## polar orthorhombic (Pca21) Hf0.5Zr0.5O2 with Ce on 12.5% of the cation sites, stress-free, one quasi-random Hf14Zr14Ce4O64 cell, uniform polarization reversal with the polar and spacer layers swapping roles
r2SCAN+rVV10 results
remark: this method missed its lab check; another path to the same state is lower; real films switch at far lower fields
intrinsic E<sub>c</sub> from the steepest slope of the path (forward): 14.2 MV/cm
intrinsic coercive field from max. dE/dP along the path, backward switching: 13.1 MV/cm

## gas-phase dissociative ionization e⁻ + Co(acac) → Co + acac⁺ (rearranged) + 2 e⁻, acac: acetylacetonato
B2GP-PLYP-D3(BJ)//ωB97X-D3(BJ) results
remark: not checked against measurements; spin-contaminated; an electronic state is unsure
thermodynamic threshold energy at 0 K: 11.59 eV

## amorphous SiO<sub>2</sub> with 4.1 OH per 100 Å² of surface, reaction O-H* + HfCp(NMe2)3 → O-Hf(C5H5)(NMe2)2* + HNMe2 (HfCp(NMe2)3 = (cyclopentadienyl)tris(dimethylamido)hafnium) at a full inhibitor layer of butyl(dimethylamino)dimethylsilane (bound by SiMe2(nBu)(NMe2) + H* → SiC6H15* + C2H7N; 2.1 per nm²), simulation cell cross-section 1.45 nm²
HSE06-D3(BJ)//r2SCAN+rVV10 results
remark: not checked against measurements; one patch of a glass that a learned potential made; the separated products may be too high; the slab has a lower form
reaction energy from the separated reactants to the separated products: -0.74 eV

## anatase TiO2 with 1 Er for Ti and 1 Ta for Ti in 8 formula units, lowest arrangement found, stress-free, space group P1, the ideal anatase cell's axes a ≤ b
LDA results
remark: the same calculation in r2SCAN+rVV10 missed its lab check; the cell is polar, so this may be a frozen ferroelectric's response
soft-mode frequency (E ∥ a): 146 cm⁻¹
ω<sub>soft</sub> (E ∥ b): 32 cm⁻¹
soft-mode frequency along the c axis: 269 cm⁻¹
soft-mode dielectric strength normalised to the sum over all polar phonons (E ∥ a): 0.16
soft-mode dielectric strength normalised to the sum over all polar phonons (E ∥ b): 0.40
soft-mode dielectric strength normalised to the sum over all polar phonons (E ∥ c): 0.20

## beta-Si3N4 (space group P63/m), vacancy of N next to a vacancy of Si, charge +1, spin 1, on the N site with 3 Si at a mean 1.73 Å, about C1 symmetry, nucleus: Si with 4 N at 1.70 to 1.75 Å, 1.7 Å from the atom with the most spin
HSE results
remark: the isotropic part lacks core polarization
isotropic hyperfine constant a(²⁹Si): 13.9 MHz
b(²⁹Si) (A∥ = a + 2b): -0.93 MHz

## a shorted capacitor of polar (Pca21) HfO2 (001) between Mo-ended MoN(0001) electrodes, 8 cation planes thick, NiAs-type MoN strained to fit the film, abrupt single-domain model, polarization counted from cubic fluorite
LDA on r2SCAN+rVV10 geometries results
remark: not checked against measurements; the electrode is strained by up to 5.7%
electric field across the film thickness (negative when opposing the polarisation): 2.4 MV/cm

## aqueous cleavage of the Si-O bond of Si(CH3)3-OSiH3 (a cluster model of a low-k organosilicate) by H2O2 (keeping its O-O bond), 3 additional explicit water molecules, 1 M etchant, associative mechanism
ωB97M-V/SMD//B3LYP-D4 results
remark: this method missed its lab check; in ωB97M-V/SMD it lies below a neighboring minimum, so is no barrier from that side
free energy of activation from the separated reactants to the first transition state at 25 °C (Si–O bond formation with 2 hydrogen transfers): 135.8 kJ/mol
Gibbs free energy of TS2 (Si–O bond cleavage with 2 H transfers) relative to the separated reactants at 25 °C: 133.7 kJ/mol

## product complex for the gas-phase ligand-exchange reaction GeCl<sub>4</sub> + Zn(C<sub>2</sub>H<sub>5</sub>)<sub>2</sub> → GeCl<sub>3</sub>CH<sub>2</sub>CH<sub>3</sub> + Zn(C<sub>2</sub>H<sub>5</sub>)Cl, 2S+1 = 1
r2SCAN-D4//ωB97X-D3(BJ) results
remark: not checked against measurements
ΔH_298 with respect to the isolated reactants: -152.0 kJ/mol

## amorphous Al<sub>2</sub>O<sub>3</sub> with 7.2 OH per 100 Å² of surface, reaction O-[C3H9Si]* + GaMe3 → O-GaMe2* + [C3H9Si]Me (GaMe3 = trimethylgallium) at a full inhibitor layer of (dimethylamino)trimethylsilane (bound by SiMe3(NMe2) + H* → SiC3H9* + C2H7N; 2.7 per nm²), 1.11 nm² surface unit cell, gas-phase pressure of 10 Pa
transition-state theory on HSE06-D3(BJ)//r2SCAN+rVV10 results
remark: not checked against measurements; one patch of a glass that a learned potential made; the slab has a lower form; with estimated vibrations
log10 of the net turnover frequency in s⁻¹ at 150 °C, neglecting competing reactions: -17.5
log10 of the net turnover frequency in s⁻¹ at 250 °C, neglecting competing reactions: -14.6
log10 of the net turnover frequency in s⁻¹ at 350 °C, neglecting competing reactions: -12.5

## gas-phase ligand exchange between ZrCl<sub>4</sub> and SiH(CH<sub>3</sub>)<sub>3</sub> to form ZrHCl<sub>3</sub> and SiCl(CH<sub>3</sub>)<sub>3</sub>
r2SCAN-D4//ωB97X-D3(BJ) results
remark: not checked against measurements
enthalpy of reaction at 298 K: 90.6 kJ/mol

## diamond cubic silicon, pair made of a substitutional sulfur impurity and a chlorine interstitial, total magnetic moment 0 μB for q = +1 and 1 μB for q = 0
HISS results
remark: it has rearranged away from the named sites; such values missed their lab check
vertical optical transition energy for electron ionization at q = 0: 0.73 eV
vertical emission energy for radiative hole capture at charge state 0: 0.69 eV

## rhombohedral indium gallium zinc oxide (ZnInGaO<sub>4</sub>) (space group R3m), gold on the gallium site, ordered structure, neutral defects, concentration 1 × 10²⁰ cm⁻³, directionally averaged
PBEsol (partly with r2SCAN force constants) + T-matrix and Boltzmann transport results
remark: the same calculation in r2SCAN missed its lab check; the real, disordered material conducts heat much less well
lattice contribution to the thermal conductivity at 200 K: 24.2 W/(m·K)
lattice contribution to the thermal conductivity at 400 K: 12.1 W/(m·K)
lattice contribution to the thermal conductivity at 600 K: 8.16 W/(m·K)